{"compound": "InAgO3", "space_group": "R3m, #160", "method": "GGA-PBEsol", "remark": "doubtful", "lattice constant c [Å]": 17.20}
{"compound": "AgKCl2", "space_group": "P4/mmm, #123", "method": "vdW-DF", "mean electron mass [electron masses]": 0.36}
{"compound": "NbWMo2Se8", "space_group": "P3m1", "method": "GGA-PBEsol", "density of states within about 0.4 eV of the Fermi level [states/eV per atom]": 0.219}
{"compound": "TiSn3Te8", "space_group": "R-3m", "method": "LAK", "density of states within about 0.4 eV of the Fermi level [states/eV per atom]": 0.612}
{"compound": "Be5HgTe6", "space_group": "Cm, #8", "method": "HSE06@PBE", "theoretical smallest direct gap [eV]": 2.680}
{"compound": "VW3S8", "space_group": "P-6m2, #187", "system": "-2.25% (0001) biaxial strain, out-of-plane dimension fixed", "method": "LDA", "density of states within about 0.4 eV of the Fermi level [states/eV per atom]": 0.206}
{"compound": "B2 LiMg", "space_group": "Pm-3m", "method": "PET-MAD-S 1.6 (machine-learned potential)", "shear modulus (Hill average) [GPa]": 15.14, "Young's modulus (Hill average) [GPa]": 38.15, "elastic constant C11 [GPa]": 34.65, "elastic constant C12 [GPa]": 22.43, "elastic constant C44 [GPa]": 27.32, "Poisson's ratio (Hill average)": 0.260}
{"compound": "Au", "method": "GGA-PBE", "density of states within about 0.2 eV of the Fermi level [states/eV per atom]": 0.284, "mean Fermi velocity [10⁵ m/s]": 13.70, "shear modulus (Hill average) [GPa]": 21.36, "Young's modulus (Hill average) [GPa]": 60.76, "elastic constant C11 [GPa]": 142.5, "elastic constant C12 [GPa]": 124.0, "lab value": "shear modulus 28 GPa (fcc, polycrystal), Young's modulus 77 GPa (298 K, commercial purity), C11 186 GPa (fcc, single crystal, 298 K), C12 157 GPa (fcc, single crystal, 298 K)"}
{"compound": "GaGe2SbS5", "space_group": "P3m1, #156", "method": "rev-vdW-DF2", "density [g/cm³]": 4.422, "mean distance to the nearest neighbour [Å]": 2.607, "lattice constant a [Å]": 3.767, "lattice constant c [Å]": 15.19, "mean distance from the S site to its first shell of neighbours [Å]": 2.675}
{"compound": "Mo2AlKO8", "space_group": "P-3m1, #164", "system": "P = 4.5 GPa", "method": "GGA-PBEsol", "volume [Å³ per atom]": 14.3}
{"compound": "PdCo5", "space_group": "Amm2, #38", "system": "ε_biax = +3% in the (001) plane", "method": "GGA-PBEsol", "remark": "doubtful", "energy relative to the unstrained cell [meV/atom]": 23.82}
{"compound": "ordered W0.125Mo0.875N", "space_group": "Cm, #8", "system": "ε_biax = +3% in the (010) plane", "method": "GGA-PBE", "volume [Å³ per atom]": 10.6}